Simulation summary

A substitutional Bi impurity at the Ru site in modified-fluorite ruthenium dioxide (1 of 8 replaced) was studied in r2SCAN, where its lattice constant a equals 4.934 Å, its mean distance from the doped site to its 6 nearest neighbours equals 2.238 Å and its change in volume per atom equals 5.992 %.
Within r2SCAN, BaSrW2O8 (I-4) is found to have a hole mass (harmonic mean over directions) of 2.702 m_e, a shear modulus (Hill average) of 30.13 GPa, a Young's modulus (Hill average) of 78.75 GPa, an energy of mixing from BaWO4 and SrWO4 in the I41/a structure of 9.604 meV/atom, a Poisson's ratio (Hill average) of 0.307 and a longitudinal speed of sound in a polycrystal of 4.141 km/s.
Within optB86b-vdW, a substitutional Ir impurity at the In site (6-fold site) in In$_3$Se$_4$ (R-3m) (1 of 12 replaced) (remark: doubtful: it includes the strain energy of another functional's geometry) is found to have a substitution energy of 1.09 eV.
Within PBEsol, Li substituting for Ag in BaSr2Ag6 (P6/mmm) (1 in 18) is found to have a substitution energy of 0.19 eV.